Calculated properties

the reaction Mo(NH3)F* → Mo(NH2)(HF)* on Mo/N-terminated β-Mo2N(001) was studied in harmonic transition-state theory on r2SCAN+rVV10//rev-vdW-DF2 (remark: the same calculation in rev-vdW-DF2 missed its lab check on barriers; probably too high; no saddle, and the path may rise further), where its log10 of the forward rate constant in s⁻¹ at 200 °C equals -5.2, its log10 of the forward rate constant in s⁻¹ at 300 °C equals -1.7, its log10 of the forward rate constant in s⁻¹ at 400 °C equals 0.7 and its 300 °C reverse rate constant, log10(k/s⁻¹) equals 7.5. Within r2SCAN, an O atom (bonded to 3 Ga; 3.93 Å from the defect) at an O vacancy holding two H (charge +2; as one H on metal and a hydroxyl; the missing O was bonded to 4 Ga; nearest metals Ga at 1.8 Å, Ga at 2.0 Å, Ga at 2.2 Å, Ga at 2.2 Å and Ga at 3.3 Å) in amorphous In-Ga oxide (In:Ga = 1:2) (remark: not checked against measurements; a learned potential made the glass; without the cell's charged background, about 0.2 eV higher per unit of positive charge; with the core hole its sign may differ) is found to have an initial-state O 1s core-level binding energy shift relative to the O average in the defect-free film of -0.01 eV and an O 1s binding energy shift in the initial-state approximation, relative to the same atom without the defect of 0.02 eV.